Simulation summary

formula; space group; system; method; remark; result
protolysis transition state (ReF6 + (CH3)3CNH2 → Re((CH3)3CNH)F5 + HF, gas phase); -; doublet PES; ωB97X-D3(BJ); -; "Re-F distance (breaking bond) 2.42 Å; Re-F Mayer bond order (breaking bond) 0.32; H-N distance (breaking bond) 1.36 Å; H-N Mayer bond order (breaking bond) 0.33; Re-N distance (forming bond) 2.03 Å; Re-N Mayer bond order (forming bond) 0.98"
Al(CH3)3* → Al(CH3)2* + CH3* on Cl-precovered (5.9 nm⁻²) Al/Rh-terminated RhAl(110); -; lateral cell area: 1.01 nm²; optB88-vdW//rev-vdW-DF2; "this method puts whole depositions too far uphill; the layer rearranges into a higher form than its reference, and a lower one may exist"; reaction energy (each species adsorbed separately) -0.42 eV
H:Si(100)-2×1 with both atoms of every dimer singly terminated; -; reaction Si-H* + GaMe3 → Si-Me* + GaHMe2 (ligand's swap with surface hydrogen), lateral cell size 1.18 nm²; r2SCAN+rVV10; -; "Si-C distance at the transition state (a bond that the reaction forms) 2.42 Å; Ga-H distance at the transition state (a bond that the reaction forms) 1.69 Å; Si-H distance at the transition state (a bond that the reaction breaks) 1.68 Å; Ga-C distance at the transition state (a bond that the reaction breaks) 2.13 Å"
HfO2; #29; N_O, O sublattice position coordinated by 4 Hf atoms, mean separation 2.18 Å, total spin magnetization 0 μB (charge state +7), 1 μB (charge state +6); DD-r2SCAN; "it has rearranged away from the named sites; a lower electronic state was found; one charge is never the lowest (negative U); an unsure charge correction; a lower structure may be missing; such values missed their lab check"; "relaxation energy (charge +7, from the geometry of charge +6) 2.71 eV; relaxation energy (charge +6, from the geometry of charge +7) 4.07 eV"
Mo(110) (clean); -; "band of the up-and-down vibration of H bonded to three Mo (mixed with the in-plane vibration of H bonded to three Mo; one mode per cell) at the reacting site before the step Et* + H* → C2H6 (earlier: C2H6 dissociates at a bond to H), A_cell = 1.1 nm²"; rev-vdW-DF2; such values missed their lab check in r2SCAN+rVV10; harmonic wavenumber 1124 cm-1
(100)-oriented LiF surface; -; ligand transfer F* + TiBr4 → Br* + TiFBr3, which hands Br to a top Li atom (originally bonded to 5 F), A = 1.18 nm² per surface cell; HSE06-D3(BJ)//r2SCAN+rVV10; "r2SCAN+rVV10 missed its lab check on barriers; a lower path may exist; the products lie above the transition state; the saddle covers only part of the step"; "activation barrier (from the start of the path) 0.12 eV; transition-state energy (relative to the separated reactants) -0.72 eV; overall barrier (largest rise from any state to a later one, desorption included) 0.90 eV"
α-cristobalite SiO2(101) with 4.9 single silanols per nm²; -; "C atom (in CHFeO2; bonded to H and 2 O) of the adsorbed product of the step O-Fe(C5H5)* + HCOOH → O-Fe(O2CH)* + CpH (earlier: FeCp2 binds at O-H and loses Cp as CpH), coverage 0.61 per nm²"; r2SCAN on r2SCAN+rVV10 geometries; "the product may have lower forms; less sure, as electrons probably drifted into a level that the hole pulls down"; "Bader charge of C (with the core hole, counting its charge) 0.45 e; local spin moment of C (with the core hole) -0.17 μB; adsorbate's gain of Bader electrons with the core hole (which overstates the charge transfer) 0.25"
tetragonal rutile SnO2; -; Pd_Sn, ground-state configuration in each charge state; HSEsol; "the supercell may bias an open shell's anisotropy; not checked against measurements"; "slope of the formation energy with tensile biaxial strain in the (001) plane (charge -1, Fermi level at the valence band top) 37 meV/%; slope of the formation energy with tensile strain under uniaxial stress along [100] (charge -1, Fermi level at the valence band top) 7 meV/%"
(Mg, Si) co-doped layered hexagonal Al0.67Sc0.33N with 2.08% Mg and 2.08% Si on the cation sites, layers held flat; -; σ = 0, single SQS configuration, Al30Sc16SiMgN48; HSE06 on r2SCAN+rVV10 geometries; not checked against measurements; "highest filled level relative to the wurtzite phase's (aligned at the anions) 1.21 eV; lowest empty level relative to the wurtzite phase's (aligned at the anions) -0.55 eV"
a shorted capacitor of wurtzite Ga0.67Sc0.33N (0001) between Al-ended IrAl(001) electrodes; -; 8 cation planes thick, ordered alloy with zigzag chains of the rarer cation, CsCl-type IrAl strained to fit the film, abrupt single-domain model; r2SCAN+rVV10; not checked against measurements; "lower principal strain of the electrode to fit the film (positive if tensile) -4.3 %; higher principal strain of the electrode to fit the film (positive if tensile) -0.5 %"
Al2SbAs; P-4m2; Bi on Sb's site, an ordered alloy; DD-RSH-CAM; a further charge may be stable; only stable charge 0.00 e
monoclinic ZrO2; -; Cl_O-V_O associate, charge state 0, total spin 1/2, O sites with CN = 3 (avg. O–Zr 2.09 Å) and CN = 3 (avg. 2.09 Å), point group ≈ C1; PBEsol on HSE06 geometries; -; "net spin on all the Cl atoms 0.03 electrons; net spin on all the O atoms 0.27 electrons; net spin on all the Zr atoms 0.69 electrons"
a-In-Zn-O (cation ratio In:Zn = 1:3); -; "O atom (bonded to 5 Zn; to 4 Zn without the defect; 3.17 Å from the defect) at interstitial H (charge -1; as H on metal; nearest metals Zn at 1.6 Å, Zn at 2.4 Å, Zn at 2.4 Å, Zn at 2.7 Å and Zn at 3.2 Å)"; r²SCAN; "not checked against measurements; a learned potential made the glass; usually not the lowest form at this charge; includes a lasting rearrangement of the glass; without the cell's charged background, about 0.2 eV higher per unit of positive charge; with the core hole its sign may differ"; "initial-state O 1s binding-energy shift (relative to its element's mean in the defect-free film) 0.17 eV; initial-state O 1s binding-energy shift (relative to the same atom without the defect) 0.09 eV"
ZB InP; -; Cr_In, N↑ − N↓ equivalent to 3 μB at q = 0 and 4 μB at q = -1; r²SCAN; such values missed their lab check; "relaxation energy (charge 0, from the geometry of charge -1) 0.16 eV; Huang Rhys factor (charge 0, from the geometry of charge -1) 11; effective phonon energy (charge 0, along the 0/-1 configuration coordinate) 13 meV; relaxation energy (charge -1, from the geometry of charge 0) 0.16 eV; Huang Rhys factor (charge -1, from the geometry of charge 0) 11; effective phonon energy (charge -1, along the 0/-1 configuration coordinate) 13 meV"
single Mg adatom at a close-packed step on the V(110) surface; -; -; r2SCAN+rVV10; this method missed its lab check on metal adatoms; adsorption energy at the step's foot, from the free atom (negative if bound) -2.484 eV
gaseous BMe2(OtBu); -; name: (tert-butoxy)dimethylborane; G0W0@ωB97X-D3(BJ)//ωB97X-D3(BJ); -; "binding energy of occupied level 1 (counted from the highest, with levels of like energy grouped) 10.2 eV; binding energy of occupied level 2 (counted from the highest, with levels of like energy grouped) 11.0 eV; binding energy of occupied level 3 (counted from the highest, with levels of like energy grouped) 11.5 eV; binding energy of occupied level 4 (counted from the highest, with levels of like energy grouped) 12.9 eV; binding energy of occupied level 5 (counted from the highest, with levels of like energy grouped) 13.4 eV; binding energy of occupied level 6 (counted from the highest, with levels of like energy grouped) 13.9 eV"
TiSi2(131) surface step CH2CHCHC(ad) → CHCHCHC(ad) + H(ad) (Strukturbericht C54, Si/Ti-terminated, cell edges a < b < c); -; -; RPBE//rev-vdW-DF2; the barrier may be far too high, as the path may not begin at the reactant's lowest pose; activation barrier from the adsorbed reactant 1.24 eV
a-Al2O3 on a-InGaZnO4; -; "O atom (bonded to 3 Al at 1.73 to 1.95 Å; 3.0 Å from the defect's centre; 3.1 Å into the amorphous Al2O3 from the interface) at an O vacancy with added Cl (charge +1; 2.1 Å into the amorphous Al2O3 from the interface) in a stack"; r2SCAN ΔSCF on HSE06 geometries; "atoms' shifts narrowly missed their lab check; one small model of the interface; includes a wider rearrangement of the stack"; core-level O 1s binding-energy shift (relative to the mean line inside the amorphous Al2O3 without the defect) 0.55 eV
cubic GaP; -; Rh_Ga, N↑ − N↓ equivalent to 3 μB at q = -1 and 2 μB at q = -2; HISS; such values missed their lab check; "emission width at 0 K (electron capture at charge -1) 0.15 eV; emission width at 0 K (hole capture at charge -2) 0.15 eV"
β-Si3N4(0001) with NH2 at 6.0 × 10¹⁴ cm⁻² and NH at 6.0 × 10¹⁴ cm⁻²; -; reaction N-H* + SnCl4 → N-SnCl3* + HCl (first ligand exchange), lateral cell size 1.50 nm²; transition-state theory on r2SCAN+rVV10; this method missed its lab check on barriers; "log10 of the rate of crossing the barrier in s⁻¹ (from the gas at 1 Torr, per free site, 200 °C) -1.7; log10 of the rate of crossing the barrier in s⁻¹ (from the gas at 1 Torr, per free site, 300 °C) -1.3; log10 of the rate of crossing the barrier in s⁻¹ (from the gas at 1 Torr, per free site, 400 °C) -1.1; log10 of the rate constant of crossing the barrier in s⁻¹ (from the adsorbed state, 100 °C) -5.2; log10 of the rate constant of crossing the barrier in s⁻¹ (from the adsorbed state, 200 °C) -1.6; log10 of the rate constant of crossing the barrier in s⁻¹ (from the adsorbed state, 300 °C) 0.8"
amorphous InGaZnO_x (In/Ga/Zn molar ratio 2/1/2); -; "Zn atom (neighbours O at 1.85, 1.92 and 1.96 Å; nearest metal Zn at 2.73 Å; 2.33 Å from the defect) at an O vacancy holding one H (charge 0; as H on metal; the missing O was bonded to 1 In and 3 Zn; nearest metals Zn at 1.8 Å, Zn at 2.3 Å, Zn at 2.3 Å, In at 3.1 Å and Zn at 3.6 Å)"; LAK on r2SCAN geometries; "not checked against measurements; a learned potential made the glass; the isotropic part lacks core polarization; this form is never the stable one in HSE06"; "isotropic ⁶⁷Zn hyperfine coupling 27.4 MHz; principal ⁶⁷Zn hyperfine value (smallest in size) 20.9 MHz; principal ⁶⁷Zn hyperfine value (middle in size) 25.0 MHz; principal ⁶⁷Zn hyperfine value (largest in size) 36.3 MHz"
bromellite (BeO); -; Ar_i migration, path: the lowest for long-range travel, charge 0; GGA-PBEsol; "a rival form or path lies close; not checked against measurements"; "lowest principal value of the saddle's elastic dipole less the ground state's orientation average (positive if it expands the crystal) -21.8 eV; middle principal value of the saddle's elastic dipole less the ground state's orientation average (positive if it expands the crystal) 1.7 eV; highest principal value of the saddle's elastic dipole less the ground state's orientation average (positive if it expands the crystal) 17.1 eV"
Cu(111) (clean surface); -; "C atom (in a molecule with no bond to the surface; bonded to H, N and C; one of 2 alike) of intact adsorbed pyrrole, coverage 1.14 × 10¹⁴ cm⁻²"; r2SCAN ΔSCF on r2SCAN+rVV10 geometries; "its lab check passed, but had no case like this; a charge-transfer final state, so the main line may lie higher"; core-level C 1s binding energy (from the Fermi level, calibrated to one measured line) 285.36 eV
Sn segregant at the Ti-terminated Ru(0001)/TiN(111) coincidence interface; -; one impurity atom per 1.01 nm², near-coincidence match of 16:13 surface cells, in-plane rotation 13.9°, misfit accommodated by straining TiN 0.3% and 0.3%; GGA-PBEsol; "not checked against measurements; an idealized interface, with no sites tried inside the TiN"; segregation energy from a substitutional site in bulk Ru (negative if bound) (most stable site) -0.87 eV
dissociation of adsorbed SiH3N(CH3)2 into adsorbed N(CH3)2 and SiH3 on the Si-terminated NbSi2(10-12) surface precovered with 13.7 silicon atoms per nm²; -; lateral cell area: 1.53 nm²; rev-vdW-DF2; "the layer has a lower arrangement that the search missed; the surface itself rearranges"; "N-Si distance in the transition state (breaking bond) 2.08 Å; magnitude of the transition state's imaginary frequency (rigid slab) 154 cm-1; net Bader charge on the adsorbate in the transition state -0.34 e; zero-point correction to the forward barrier -0.04 eV"
gaseous BMe3(OMe2); -; name: (dimethyl ether)trimethylboron; binary-encounter-Bethe (BEB) theory on Hartree-Fock orbitals with an ωB97M-V threshold; not checked against measurements; "electron-impact ionization rate coefficient (Maxwellian electrons, kT = 2 eV) 3.7e-16 m³/s; electron-impact ionization rate coefficient (Maxwellian electrons, kT = 3 eV) 3.1e-15 m³/s; electron-impact ionization rate coefficient (Maxwellian electrons, kT = 5 eV) 2.2e-14 m³/s; electron-impact ionization rate coefficient (Maxwellian electrons, kT = 10 eV) 1.2e-13 m³/s"
the reaction SiCl2F* → SiClF* + Cl* on Mo/Si-terminated tetragonal MoSi2(110); -; -; RPBE//rev-vdW-DF2; the top lies below the separated reactants or products; activation barrier from the adsorbed reactant -0.13 eV
gaseous GaH2(SiMe3); -; name: dihydrido(trimethylsilyl)gallium; G0W0@ωB97X-D3(BJ)//ωB97X-D3(BJ); -; binding energy of occupied level 1 (counted from the highest, with levels of like energy grouped) 9.0 eV
HfZrO4; Pc; Fe on Hf's site, net spin 4 μB at charge +2 and 5 μB at charge +1, in a metastable form at charge +1; HISS; the same atoms are lower as another defect; "mass-weighted displacement ΔQ between the charge states (+2/+1) 2.79 amu^½ Å; largest displacement of an atom between the charge states (+2/+1) 0.43 Å"
fluorite CeO2; -; P_i; r2SCAN with HSE06 band edges; "a lower state may be missing; such peaks were too low in GaN"; emission peak if radiative (hole capture at charge +1) 2.13 eV
hydroxylated MgO(111), with 13.1 bridging OH per nm²; -; "band of the Hf-O stretch of O bonded to Hf and three Mg (mixed with the Mg-O stretch of O bonded to Hf and three Mg; one mode per cell) at the reacting site after the step O-H* + Hf(NMe2)4 → O-Hf(NMe2)3* + HNMe2, 0.9 nm² cell"; rev-vdW-DF2; "not checked against measurements; the product may have lower forms"; infrared intensity (per cell, field normal to the surface) 130 km/mol
clean Si0.5Ge0.5(100)-p(2×2) with buckled dimers; -; O atom (bonded to O, and to Si of the surface) of intact adsorbed O3, coverage 0.82 × 10¹⁴ cm⁻²; PBEsol ΔSCF on r2SCAN+rVV10 geometries; "one random arrangement of the alloy; at best metastable, as a reacted form is lower; less sure, as electrons probably drifted into a level that the hole pulls down"; core-level O 1s binding energy (from the vacuum level of the adsorbate-free surface, calibrated to one measured line) 536.07 eV